{"formula": "amorphous In-Ga-Sn oxide (In:Ga:Sn = 4:1:1)", "xc": "TASK", "remark": "a learned potential made the glass; not checked against measurements", "mean electron effective mass [m_e]": 0.254}
{"formula": "amorphous oxide of indium, gallium and zinc, metal atomic ratio 1:2:1", "xc": "r2SCAN", "remark": "a learned potential made the glass; not checked against measurements", "mean electron effective mass [m_e]": 0.253}